PBEsol gives tetragonal Dy1 Pt1 Sb1 [I-4m2] (P = 6 GPa) a density of states within about 0.4 eV of the Fermi energy of 1.745 states/eV per atom and a maximum site-projected spin moment of 4.730 μ_B. PET-MAD-S 1.6 (machine-learned potential) predicts that Zn3PdGa3Sn2 [P-62m] (remark: doubtful: it relaxed to a cell whose proportions differ from the given one's by over 8%) has a formation energy from the elements of 0.0 eV/atom. PBEsol gives monoclinic Co1 Ni1 Si2 Zr2 [C2/m] a density of states within about 0.2 eV of the Fermi energy of 0.568 states/eV per atom, a modulus of rigidity (Hill average) of 109.0 GPa, a Young's modulus (Voigt–Reuss–Hill average) of 272.8 GPa, a Poisson's ratio (Hill) of 0.251, a polycrystalline P-wave velocity of 6.938 km/s and an aggregate shear-wave velocity V_S of 3.998 km/s. SevenNet-l3i5 (machine-learned potential) gives cubic Al1 Co1 Mn1 Pt1 [F-43m] (biaxially strained by +0.5% in the (110) plane) a cell volume per atom of 13 Å³/atom. HSE06 predicts that tetragonal ordered Mg0.25Hg0.5Zn0.25Te [P-4m2] (-1% uniaxial strain parallel to [001]) has a computed smallest direct gap of 1.146 eV, a directionally averaged hole effective mass (harmonic mean) of 0.192 m₀, an E_strained − E_unstrained of 0.291 meV atom⁻¹ and a stress along the uniaxial loading direction (positive for tension) of -0.277 GPa. r2SCAN gives rhombohedral Ca4 Ni1 O6 [R-3c] an effective mass of electrons of 1.75 m₀. HSE06 predicts that tetragonal Cr1 Mo2 N1 Pt1 [P4/mmm] (remark: doubtful) has a density of states within about 0.2 eV of the Fermi energy of 0.381 states/eV per atom, a spin polarization ratio near the Fermi energy of -21.25 % and a maximum site-projected spin moment of 2.762 μ_B. HSE06+D3(BJ) predicts that monoclinic C26H16Se2 [P2/c] (remark: doubtful: it includes the strain energy of another functional's geometry) has a formation energy from the elements of 0.1 eV/atom. HSE06 gives cubic Cu1 O3 Y1 [Pm-3m] a computed E_gap of 0.0 eV. r²SCAN+D3(BJ) gives ZrS2I2 [P-1] (+0.5% biaxial strain in the (001) plane) a computed E_gap of 1.5 eV. HSE06 gives cubic In2Ge2O7 (biaxially strained by +0.75% in the (111) plane) a computed E_gap of 3.1 eV. In experiments on unstrained In2Ge2O7 (C2/m), the band gap is 4.43 eV. MACE-MPA-0 (machine-learned potential) predicts that triclinic ordered AgAl0.5In0.5S0.5Te1.5 [P1] has an incompressibility of 40 GPa. AM05 predicts that hexagonal Ba1 Si1 Zn1 [P63/mmc] (biaxially strained by -1.2% in the (10-10) plane) has a density of states within about 0.2 eV of the Fermi energy of 0.293 states/eV per atom. PBEsol predicts that hexagonal Ge2 Nb1 Ni3 [P63/mmc] has a formation energy from the elements of -0.4 eV/atom. r2SCAN predicts that Y4STe5 [C2/m] has a cell volume per atom of 33 Å³/atom. PBEsol gives ZrTi3B2 [P1] (P1 order with 46% unlike pairs) a cell volume per atom of 14 Å³/atom.